* CSe in No. 198: r2SCAN+rVV10 (remark: without LO-TO splitting) highest Γ-point phonon frequency 1029 1/cm
* Ag2CaSrCl6 in No. 146: DFT-r2SCAN (remark: doubtful) mh* (harmonic average over directions) 1.613 mₑ
* Fe4Al3Ge in No. 123: PET-OMat-S (machine-learned potential) formation energy per atom -0.3 eV atom⁻¹
* Nb8Mn in No. 139: SevenNet-0 (machine-learned potential) softest optical mode frequency at q = 0 (negative if unstable) 66.81 1/cm